Computed values

When a C atom (in C12H11Mo; bonded to 2 C and Mo, and to 2 Mo of the surface) of reacted Mo(C6H6)2 (split into C12H11Mo (on Mo) and H (on Mo)) on clean Mo(110) surface (adsorbed at a surface density of 0.89 × 10¹⁴ per cm²) is calculated with r2SCAN+rVV10 (remark: other products may be lower), the min. C-C bond distance is 1.44 Å, the largest bond length d(C–C) is 1.45 Å, the length of the C–Mo bond is 2.36 Å, the length of the shortest bond from carbon to surface molybdenum is 2.18 Å, the C-Mo bond length to surface (max) is 2.63 Å and the height above the topmost non-hydrogen atom of the adsorbate-free surface is 2.0 Å.